Crystal  Symmetry  Case  Theory  Remark  Result
wurtzite GaN alloyed with Y at 50% of the cation sites  -  0 GPa, Ga24Y24N48 quasirandom supercell, single configuration  HSE06 on r²SCAN+rVV10 geometries  this method missed its lab check  calculated band gap (counting any defect levels) 2.94 eV
GaN  -  vacancy–boron complex (VN–BGa), ground-state configuration in each charge state  DFT-HSE06  not checked against measurements  change in formation energy at a hydrostatic volume change of -1.5% (charge +1, Fermi level at the valence band top) -230 meV; change in formation energy at a hydrostatic volume change of +1.5% (charge +1, Fermi level at the valence band top) 210 meV; change in formation energy at -2% biaxial strain in the (001) plane (charge +1, Fermi level at the valence band top) -840 meV; change in formation energy at +2% biaxial strain in the (001) plane (charge +1, Fermi level at the valence band top) 841 meV; change in formation energy at -1% strain under uniaxial stress along [100] in the most favourable orientation (charge +1, Fermi level at the valence band top) -99 meV; change in formation energy at +1% strain under uniaxial stress along [100] in the most favourable orientation (charge +1, Fermi level at the valence band top) 164 meV
monoclinic HfO2  P21/c  Sn on Hf's site, charge -1, spin 1/2, about C1 symmetry, nucleus: O with 3 Hf at 2.11 to 2.20 Å and 1 Sn at 2.37 Å, 2.37 Å from the atom with the most spin  DFT-HSE06  this charge is never the stable one  net p spin on the atom (in its PAW sphere) 0.036 electrons
RuAl  Pm-3m  interstitial Cl  DFT-r2SCAN  not checked against measurements; may not be converged with the cell's size  formation energy relative to that of Cl's most stable site (extreme Ru-rich limit, where a native defect costs no energy) 1.77 eV; formation energy relative to that of Cl's most stable site (extreme Al-rich limit, where a native defect costs no energy) 2.42 eV; formation energy relative to that of Cl's most stable site (chemical potentials midway between their two extremes) 1.94 eV
reduced-density amorphous InGaZnO4 (ρ = 4.75 g cm⁻³)  -  Zn atom (bonded to 4 O at 1.87 to 2.42 Å), defect-free, melt-quenched sample 7  HSE06 on r²SCAN geometries  such values missed their lab check; a learned potential made the glass  quadrupole coupling C_Q of ⁶⁷Zn 48.1 MHz
beta-Si3N4  P63/m  P on Si's site next to interstitial H, charge +1, spin 1/2, about C1 symmetry, nucleus: N with 1 P at 1.66 Å and 2 Si at 1.79 Å, 2.47 Å from the atom with the most spin  DFT-HSE06  this charge is never the stable one  principal ¹⁴N hyperfine value (smallest in size) 2.00 MHz; principal ¹⁴N hyperfine value (middle in size) 2.03 MHz; principal ¹⁴N hyperfine value (largest in size) 8.13 MHz; core-polarization part of the isotropic ¹⁴N hyperfine coupling -1.77 MHz
4H-SiC(0001), with one OH on each top Si atom, after replacing 3.1 OH per nm² by Cl  -  0.98 nm² cell  r²SCAN+rVV10  on the hexagonally stacked one of this polytype's two terraces; the starting surface has a lower form; this method missed its lab check on level shifts  highest occupied level of the slab's upper half (relative to vacuum) -6.33 eV; lowest unoccupied level of the slab's upper half (relative to vacuum) -3.40 eV
Si dangling-bond centre with three Si neighbours near the interface of SiO2 and Si0.75Ge0.25(001) strained to Si  -  0.8 Å into the Si0.75Ge0.25 from interface 2, total charge 0, reaction: Si• + H2 → Si-H + H  RPBE  one path at one site in one model; the released atom ends up bonded, not free; an end point may not be fully relaxed; the same calculation in HSE06 missed its lab check  energy of the initial state relative to the neutral dangling bond alone and H2 in the gas 0.55 eV; energy of the transition state relative to the neutral dangling bond alone and H2 in the gas 1.62 eV; reaction energy from separated reactants to separated products 1.41 eV
F-covered Ru(0001) (1.0 F atoms per nm² on the terrace)  -  etch step *RuF + *F → RuF2(g) (the Ru is an adatom, and takes F from the terrace), lateral cell area of 1.01 nm²  RPBE//r²SCAN+rVV10  not checked against measurements; a higher saddle may lie on the way  activation barrier 0.53 eV; reverse barrier (from the adsorbed products) 0.19 eV
vacancy-compensated Lu-doped Pca2₁ ZrO2, Lu on 12.5% of cation sites and vacancies on 3.12% of O sites  -  mechanically free, single Zr28Lu4O62 SQS, monodomain, long axis as 1, polarization as 3, sign of P taken from the fluorite reference  DFT-HSE06  not checked against measurements; the polar phase is strongly distorted  piezoelectric constant e31 -0.26 C/m²; piezoelectric constant e32 -1.13 C/m²; piezoelectric constant e15 -0.04 C/m²; piezoelectric constant e24 0.92 C/m²
Rh  Fm-3m  isolated 0.76 nm thick (100) slab, 4 layers of atoms, upper face decorated with ordered oxygen adatoms (6.9 nm⁻²), J ∥ [001], T = 300 K  DFT-r2SCAN  not checked against measurements  ballistic conductance per width 14.2 G₀/nm; ballistic conductance per cross-sectional area 1.45 ×10¹⁵ S/m²; ratio to the bulk's ballistic conductance per area 0.608; ratio to the bulk's conductivity (at the same constant relaxation time) 0.347
MgO  -  erbium dopant on a magnesium site (ErMg), q = +1, n_def = 1 × 10²⁰ cm⁻³, no scattering by free carriers  r²SCAN + T-matrix and Boltzmann transport  this method missed its lab check on dopants that give free carriers  mean phonon-defect scattering rate from the mass change alone (2 THz) 6.8 ns⁻¹; mean phonon-defect scattering rate from the mass change alone (3 THz) 210 ns⁻¹; mean phonon-defect scattering rate from the mass change alone (4 THz) 290 ns⁻¹; mean phonon-defect scattering rate from the mass change alone (6 THz) 51 ns⁻¹; mean phonon-defect scattering rate from the mass change alone (8 THz) 27 ns⁻¹; mean phonon-defect scattering rate from the mass change alone (12 THz) 22 ns⁻¹
alpha-quartz SiO2  P3221  potassium–carbon complex (K_i–C_Si), charge +1, C1 symmetry, local vibrational mode: the 4th highest of 4, in a phonon gap  DFT-r2SCAN  its lab check passed, but had no case like this; may depend on the cell's size and k-points  isotope shift of the harmonic wavenumber (¹³C in place of ¹²C at the defect's C) -5.9 cm-1
InP  F-43m  Be substituting for In at the In core of a 90° Shockley partial, Burgers vector 1/6⟨112⟩, line along ⟨110⟩, glide plane (111), core structure: glide set, with the double-period reconstruction, one defect per 16.7 Å of line  HSE06 on r²SCAN geometries  not checked against measurements  most stable charge state (at the core, Fermi level 64% of the way up the gap) 1 e; most stable charge state (in the bulk, Fermi level 64% of the way up the gap) -1 e
gaseous Ge(SH)2  -  name: bis(sulfanyl)germanium  CCSD(T)//ωB97X-D3(BJ)  not checked against measurements  vertical ionization energy 9.33 eV; adiabatic ionization energy 9.00 eV; vertical electron affinity 0.60 eV; adiabatic electron affinity 0.91 eV; anion vertical detachment energy 1.44 eV
wurtzite Al0.75Sc0.25N alloyed with La at 16.7% of the cation sites  -  (0001)-oriented film at -2% biaxial strain, single Al28Sc12La8N48 special quasirandom structure  r²SCAN+rVV10  -  effective coordination number of Al 3.9; mean bond length of Al 1.910 Å; effective coordination number of La 4.0; mean bond length of La 2.332 Å; effective coordination number of Sc 4.0; mean bond length of Sc 2.094 Å
amorphous In-Zn oxide (In:Zn = 1:2)  -  O atom (of a hydroxyl; neighbours Zn at 1.94 Å (which has 4 O), In at 2.33 Å (4 O), In at 2.47 Å (7 O); H at 0.976 Å; 0.98 Å from the defect) at interstitial H (charge -1; as a hydroxyl; nearest metals Zn at 2.4 Å, Zn at 2.5 Å, In at 2.6 Å, In at 2.6 Å and In at 2.8 Å)  LAK ΔSCF on r²SCAN geometries  a learned potential made the glass; it may ionize in a larger cell; metals trap two of the electrons, and in HSE06 such forms are almost never as stable as charge +1; includes a lasting rearrangement of the glass; without the cell's charged background, about 0.2 eV higher per unit of positive charge  core-level O 1s binding-energy shift (relative to its element's mean in the defect-free film) 0.82 eV
stepped silicon (001)-(2×1) surface, nonrebonded SB edge structure, all other surface sites capped by H  -  reaction GeH2(g) → GeH2* (addition to dangling bonds; the Ge atom bridges the two sites) at two neighbouring atoms of a step's edge (bare Si and bare Si), 4.73 nm² slab cell  HSE06-D3(BJ)//r²SCAN+rVV10  not checked against measurements  reaction energy (from the separated reactants to the product) -3.48 eV
clean AlN (10-10)  -  reaction In (adatom) + Al (top layer) → In (top layer) + Al (adatom) (an adatom's exchange into the top layer), 1.23 nm² slab cell  RPBE//r²SCAN+rVV10  not checked against measurements  activation barrier 2.80 eV; reverse barrier 0.54 eV
gas-phase dissociation Ru(dmpd)⁺ → Ru⁺ + dmpd  -  dmpd: 2,4-dimethylpentadienyl  ωB97M-V//ωB97X-D3(BJ)  not checked against measurements; unsure, as CCSD(T) disagrees; an atom's spin-orbit lowering may be too small  dissociation energy at 0 K 4.33 eV
SiHMe3 adsorbed on fluorinated monoclinic ZrO2(-111), with 18.0 F per nm²  -  molecular adsorption, coverage 0.75 nm⁻²  HSE06-D3//r²SCAN+rVV10  not checked against measurements; the surface is metastable, as it has a lower form; a bond of the surface opens  adsorption energy (negative if bound) -0.98 eV
SiF2I on the Si-terminated (10-12) surface of NbSi2  -  -  optB88-vdW//rev-vdW-DF2  the same calculation in rev-vdW-DF2 missed its lab check; some starts fell apart, so it may be short-lived  formation energy (against HF(g), SiH4(g), HI(g) and H2(g)) -4.31 eV
adsorbed Al(N(CH3)2)F on IrAl(110) with mixed Al/Ir termination  -  -  r²SCAN+rVV10//rev-vdW-DF2  the same calculation in rev-vdW-DF2 missed its lab check  formation energy (against Al(s), CH4(g), NH3(g), HF(g) and H2(g)) -2.22 eV
O at the fcc Cu Σ9 (114)[1-10] symmetric tilt GB  -  optimal segregation site, A = 1.08 nm² per solute atom  DFT-r2SCAN  -  shortest O-Cu distance from the solute 1.99 Å; Bader charge of the O solute -1.14 e; Voronoi volume of the O solute 8.4 Å³
diffusion of the Si self-interstitial along the (103)[010] symmetric tilt grain boundary in C11b MoSi2  -  -  DFT-PBEsol  not checked against measurements  segregation energy from the same defect in bulk MoSi2 (negative if bound) -0.75 eV
amorphous In-Ga-Zn oxide (In:Ga:Zn = 3:1:1)  -  O atom (of a hydroxyl; neighbours Ga at 1.94 Å (which has 4 O), Zn at 2.06 Å (4 O); H at 0.972 Å; 0.97 Å from the defect) at interstitial H (charge +1; as a hydroxyl; nearest metals Ga at 2.4 Å, Zn at 2.7 Å, Zn at 2.8 Å, Zn at 2.9 Å and Ga at 3.0 Å)  r²SCAN with half a core hole  such values missed their lab check; a learned potential made the glass  shift of the onset of the O K-edge absorption (relative to the same atom without the defect) 2.02 eV; shift of the centroid of the O K-edge absorption (relative to the same atom without the defect) 1.40 eV
monolayer GaS on a polar monolayer of α-In2Se3  -  2×2 on √3×√3 cells, rotated by 30°, the polar layer strained to fit, the polar layer's dipole away from GaS, which lies on its sixfold side  HSE06 on r²SCAN+rVV10 geometries  not checked against measurements  valence band maximum relative to the vacuum above (at 0.62 of the way from Γ to M in the supercell's folded zone) -6.685 eV; share of the valence band maximum on layer 1 from the bottom 18 %; share of the valence band maximum on layer 2 from the bottom 82 %; conduction band minimum relative to the vacuum above (at Γ in the supercell's folded zone) -5.519 eV; share of the conduction band minimum on layer 1 from the bottom 97 %; share of the conduction band minimum on layer 2 from the bottom 3 %
Mo  Im-3m  (6 5 -1) free surface, unreconstructed (110) vicinal  DFT-PBEsol  not checked against measurements  work function 4.50 eV
TaCl5 adsorbed on bare Ge(100), with buckled dimers (p(2×2))  -  coverage 0.78 per nm², intact  r²SCAN+rVV10  -  shortest bond from adsorbate Ta to surface Ge 2.73 Å; shortest bond from adsorbate Cl to surface Ge 2.37 Å; largest change in Ta-Cl bond length on adsorption 0.403 Å
gaseous SnH2(CF3)  -  name: dihydrido(trifluoromethyl)tin  ωB97X-D3(BJ)  -  zero-point energy 0.708 eV; lowest harmonic wavenumber 75 cm-1; highest harmonic wavenumber 1949 cm-1
zircon-type ZrSiO4  -  vacancy–vacancy complex (VO–VO), ground-state configuration in each charge state  DFT-HSE06  the supercell may bias an open shell's anisotropy; not checked against measurements  transition level above the valence band top at a hydrostatic volume change of -1.5% (+1/0) 3.915 eV; transition level above the valence band top at a hydrostatic volume change of +1.5% (+1/0) 3.971 eV; transition level above the valence band top at -2% biaxial strain in the (001) plane (+1/0) 3.877 eV; transition level above the valence band top at +2% biaxial strain in the (001) plane (+1/0) 3.997 eV; transition level above the valence band top at -1% strain under uniaxial stress along [100] in the most favourable orientation (+1/0) 3.959 eV; transition level above the valence band top at +1% strain under uniaxial stress along [100] in the most favourable orientation (+1/0) 3.989 eV
parallel bilayer of GaS on H-MoTe2 in AbA CaaC stacking  -  atomic planes listed from the bottom, A/B/C for anions, layers strained to share one in-plane unit cell  rev-vdW-DF2  not checked against measurements  calculated band gap 1.04 eV